DFT results

## PuU3Rb2O12 in R-3m
DFT-r2SCAN results
magnetic moment: 0.22 μB per atom

## Ba3SiI2 in Fddd
r2SCAN+rVV10 results
density of states effective mass for electrons: 0.95 m_0
conduction-band effective DOS at room temperature: 2.3e+19 cm^-3
spacing of the two lowest CBs: 0.00 eV
hole effective mass: 6.8 m_0
valence band DOS mass: 4.8 m_0
N_V (300 K): 2.6e+20 cm^-3

## GaPt2Zr2 in C2/c
DFT-r2SCAN results
DOS at E_F with SOC: 0.84 per eV per atom

## WTe3O12 in P-1
DFT-r2SCAN results
n(W 5d) per atom summed over filled states: 3.0
normalized first moment of the occupied W 5d projected density of states about the VBM: -4.32 eV
n(Te 5s) per atom summed over filled states: 0.6
normalized first moment of the occupied Te 5s projected density of states about the VBM: -10.00 eV
n(Te 5p) per atom summed over filled states: 1.2
normalized first moment of the occupied Te 5p projected density of states about the VBM: -5.92 eV

## ZnSr2SbO6 in P2_1/c
DFT-r2SCAN results
mean Bader effective charge Q_B of Sr: 1.64 e
mean Bader effective charge Q_B of Zn: 1.48 e
mean Bader effective charge Q_B of Sb: 3.03 e
mean Bader effective charge Q_B of O: -1.30 e

## Pb2Cs2Te2Se in C2/m
r2SCAN+rVV10 results
mean Bader effective charge Q_B of Cs: 0.78 e
mean Bader effective charge Q_B of Pb: 0.65 e
mean Bader effective charge Q_B of Te: -0.90 e
mean Bader effective charge Q_B of Se: -1.07 e

## MoW4Ta in P2_1/m
DFT-r2SCAN results
volume per atom: 16.1 Å³ per atom

## K3TaTe2S2 in Fmm2
r2SCAN+rVV10 shifted to the HSE06 gap results
computed excess of the optical onset over the energy gap: 0.02 eV
direct absorption edge (α = 10 μm⁻¹): 2.98 eV
direct absorption coefficient at 589 nm: 0.00 per μm
ideal solar cell efficiency for a 0.5 μm thick absorber with direct absorption only: 14.4 %

## C5H8N4O in P21/c
r2SCAN+rVV10 results
shortest H–N distance: 1.01 angstrom
shortest C–H distance: 1.09 angstrom
shortest C–N distance: 1.16 angstrom
shortest C–O distance: 1.25 angstrom
smallest carbon–carbon separation d_min: 1.39 angstrom

## Nb3I7Cl in P3m1
r2SCAN+rVV10 results
volume per atom: 31.1 Å³ per atom

## SrHI in P4/nmm
r2SCAN+rVV10 results
hole eff. mass (ab plane): 1.4 m_0
effective hole mass along the crystallographic c axis: 0.36 m_0

## Zn2Ti3Hf in P4mm
DFT-r2SCAN results
modulus of rigidity: 61.5 GPa
elastic modulus (E): 158 GPa
Poisson ratio: 0.28
mass density: 7.40 g/cm^3
bulk modulus (K): 120 GPa
universal anisotropy: 2.4

## FePt2Ge in Fmmm
r2SCAN + spin-orbit coupling results
magnetocrystalline anisotropy constant: 5.51 MJ/m³
magnetocrystalline anisotropy (MCA): 2.0 meV per magnetic atom

## In2BaTe2S2 in Cccm
r2SCAN+rVV10 results
density of states effective mass for electrons: 0.86 m_0
conduction-band effective DOS at room temperature: 2e+19 cm^-3
spacing of the two lowest CBs: 0.48 eV
hole effective mass: 0.91 m_0
valence band DOS mass: 1.8 m_0
N_V (300 K): 5.9e+19 cm^-3

## Hf2Pd4Au3 in C2/m
DFT-r2SCAN results
real permittivity ε′ at 633 nm: 10
Im(ε) at 633 nm: 20

## Al3MgGe3 in R-3
DFT-r2SCAN results
ΔH_f: -0.04 eV per atom